First-principles data

- cyclo[C(CH2CH3)(SiH2)CHCHCHCH]* + * → cyclo[C(CH2CH3)(SiH)CHCHCHCH]* + H* on NiSi(111) (Ni/Si-terminated): rev-vdW-DF2 (remark: not checked against measurements; the surface itself rearranges) reaction energy at infinite separation of the adsorbed species -0.65 eV
- reaction cyclo[C(CH(CH3)2)CHCH2C(CH3)CHCH]* → cymene* + H* on Ru(10-15), cymene: p-cymene: optB88-vdW//rev-vdW-DF2 (remark: not checked against measurements) reaction energy at infinite separation of the adsorbed species -0.44 eV
- reaction SiOH* → OH* + Si* on Mo/Si-terminated tetragonal MoSi2(110): r2SCAN+rVV10//rev-vdW-DF2 (remark: not checked against measurements) reaction energy at infinite separation of the adsorbed species 0.01 eV
- methylated amorphous SiO2 with 2.8 Si-CH3/nm² and 1.4 OH/nm² (model of SiOCH), reaction O-H* + Si(OH)(OtBu)3 → O-Si(OH)(OtBu)2* + tBuOH (Si(OH)(OtBu)3 = tris(tert-butoxy)(hydroxy)silane), 1.45 nm² of surface per supercell: ωB97M-V//r2SCAN+rVV10 (remark: not checked against measurements; one patch of a glass that a learned potential made; the slab may have a lower form) final-state energy with products adsorbed, relative to reactants at infinite separation -1.24 eV, reaction energy between isolated reactants and isolated products -0.60 eV, ΔE_r for non-interacting reactants going to non-interacting products, with the surface annealed -0.75 eV, energy cost of desorbing the volatile by-product 0.64 eV
- the reaction cyclo[CH(Si)CHCHCHCH]* → (Cp)* + Si* on Si-terminated NbSi2(10-12): r2SCAN+rVV10//rev-vdW-DF2 (remark: not checked against measurements) reaction energy at infinite separation of the adsorbed species 0.17 eV
- dissociation of adsorbed NH into adsorbed H and N on Si/Ti-terminated Ti5Si3(0001): r2SCAN+rVV10//rev-vdW-DF2 (remark: not checked against measurements; run without spin, with rev-vdW-DF2's change with spin added; the program warned about an electronic state) reaction energy at infinite separation of the adsorbed species -1.29 eV
- clean W(110), reaction C3H9Si* + H2O → C3H10OSi + H* at a full inhibitor layer of chlorotrimethylsilane (bound by SiMe3Cl → SiC3H9* + Cl*; 2.0 per nm²), 1.48 nm² of surface per supercell: RPBE//r2SCAN+rVV10 (remark: r2SCAN+rVV10 missed its lab check on layers' densities and losses) final-state energy with products adsorbed, relative to reactants at infinite separation -1.25 eV, reaction energy between isolated reactants and isolated products -1.34 eV, energy cost of desorbing the volatile by-product -0.09 eV
- surface step H2O* + F* → HF* + OH* on the (111) face of molybdenum: r2SCAN+rVV10//rev-vdW-DF2 (remark: not checked against measurements) reaction energy at infinite separation of the adsorbed species 0.39 eV
- dissociation of adsorbed Ni(CH2CHCH2) into adsorbed Ni and adsorbed CH2CHCH2 on the Si-terminated NiSi2(111) surface: rev-vdW-DF2 (remark: this method puts whole depositions too far uphill) reaction energy at infinite separation of the adsorbed species 0.27 eV
- dissociation of adsorbed CH2CH into adsorbed C2H2 and H on Ir(211): optB88-vdW//rev-vdW-DF2 (remark: not checked against measurements) reaction energy at infinite separation of the adsorbed species -0.27 eV
- reaction NiCl* → Ni* + Cl* on Ni-terminated δ-Ni2Si(100) (axes b < a < c): rev-vdW-DF2 (remark: this method puts whole depositions too far uphill) reaction energy at infinite separation of the adsorbed species 0.12 eV
- OH-terminated a-MoO3 (4.1 OH/nm²) as a model for molybdenum native oxide, reaction [C6H5N]H* + Hf(NMe2)4 → [C6H5N]Hf(NMe2)3* + HNMe2 (Hf(NMe2)4 = tetrakis(dimethylamido)hafnium) at a full inhibitor layer of aniline (bound by aniline + OH* → C6H6N* + H2O; 2.7 per nm²), less one molecule per cell,, 1.46 nm² of surface per supercell: HSE06-D3(BJ)//r2SCAN+rVV10 (remark: not checked against measurements; one patch of a glass that a learned potential made) final-state energy with products adsorbed, relative to reactants at infinite separation -1.67 eV, reaction energy between isolated reactants and isolated products -0.87 eV
- the reaction SiCH3* + H* → CH4* + Si* on Si-terminated C49-TiSi2(021) (axes a < c < b): optB88-vdW//rev-vdW-DF2 (remark: not checked against measurements) reaction energy at infinite separation of the adsorbed species 0.44 eV
- bare (0001) surface of α-Al2O3, etch step CCl4(g) → CCl3 (near the surface, with no covalent bond to it) + Cl (on 1 Al), where the CCl3 is held as a cation (CCl4 breaking its C-Cl bond), periodic surface cell, 1.37 nm² in area: HSE06-D3(BJ)//r2SCAN+rVV10 (remark: not checked against measurements; the product is barely a minimum) reaction energy relative to the separated reactants -0.40 eV
- bare Si0.5Ge0.5(100), with buckled dimers (p(2×2)), reaction SiH4 → SiH3* + H*, 1.22 nm² cell: HSE06-D3(BJ)//r2SCAN+rVV10 (remark: not checked against measurements; one random arrangement of the alloy) final-state energy with products adsorbed, relative to reactants at infinite separation -1.95 eV
- AlH2I* → AlH2* + I* on Al/Ir-terminated IrAl(110): optB88-vdW//rev-vdW-DF2 (remark: this method puts whole depositions too far uphill; a bond is so stretched that an adsorbate may be little more than its pieces) reaction energy at infinite separation of the adsorbed species 0.02 eV
- reaction Ti(Cp)* + H* → Ti* + CpH* on N/Ti-terminated TiN(100): r2SCAN+rVV10//rev-vdW-DF2 (remark: this method puts whole depositions too far uphill) reaction energy at infinite separation of the adsorbed species 2.55 eV
- reaction acac* → CH3C(CH)O* + CH3CO* on Si-terminated CoSi2(111), acac: acetylacetonate: r2SCAN+rVV10//rev-vdW-DF2 (remark: not checked against measurements) reaction energy at infinite separation of the adsorbed species -0.67 eV
- 4H-polytype SiC, (000-1) surface with bilayer steps, remaining dangling bonds terminated by H, reaction Br* + H* → HBr(g) (recombinative desorption) at an atom of a step's edge and a top atom bonded to it (Si-Br and C-H), slab model with a 2.62 nm² lateral cell: ωB97M-V//r2SCAN+rVV10 (remark: not checked against measurements) reaction energy including product desorption 4.03 eV, reaction energy to the adsorbed products, before desorption 3.73 eV, energy needed to release the adsorbed product into the gas phase 0.30 eV
- the reaction AlCpCl2* → AlCpCl* + Cl* on Al-terminated RuAl(100): r2SCAN+rVV10//rev-vdW-DF2 (remark: this method puts whole depositions too far uphill) reaction energy at infinite separation of the adsorbed species 0.54 eV
- OH-terminated amorphous Ta2O5 (4.7 OH nm⁻²), reaction O-H* + HfCl4 → O-HfCl3* + HCl at a full inhibitor layer of bis(dimethylamino)dimethylsilane (bound by SiMe2(NMe2)2 + H* → SiC4H12N* + C2H7N; 3.1 per nm²), 1.27 nm² of surface per supercell: HSE06-D3(BJ)//r2SCAN+rVV10 (remark: not checked against measurements; one patch of a glass that a learned potential made; the separated products may be too high; the slab has a lower form) reaction energy between isolated reactants and isolated products 0.75 eV
- formation of cyclo[CH(Si)CHCHCHCH]* and I* from cyclo[CH(SiI)CHCHCHCH]* on the Si termination of IrSi(011) (lattice constants b < a < c): optB88-vdW//rev-vdW-DF2 (remark: not checked against measurements) reaction energy at infinite separation of the adsorbed species 0.01 eV
- OH-terminated amorphous HfO2 (6.7 OH nm⁻²), reaction O-H* + HfCp2Cl2 → O-Hf(C5H5)Cl2* + CpH (HfCp2Cl2 = dichlorobis(cyclopentadienyl)hafnium) at a full inhibitor layer of (dimethylamino)trimethylsilane (bound by SiMe3(NMe2) + H* → SiC3H9* + C2H7N; 2.5 per nm²), 1.19 nm² of surface per supercell: HSE06-D3(BJ)//r2SCAN+rVV10 (remark: not checked against measurements; one patch of a glass that a learned potential made; other bonds change too) final-state energy with products adsorbed, relative to reactants at infinite separation 1.25 eV, reaction energy between isolated reactants and isolated products 0.89 eV
- the reaction Co(CH2CHCH2)* + O* → Co* + CH2CHCH2O* on Co(0001): RPBE//rev-vdW-DF2 (remark: this method puts whole depositions too far uphill) reaction energy at infinite separation of the adsorbed species 0.65 eV